Computed values

AlBNAs in R3m, under biaxial strain of +2.4% in the (10-10) plane | DFT (r2SCAN) | strain normal to the (10-10) plane: -0.813 %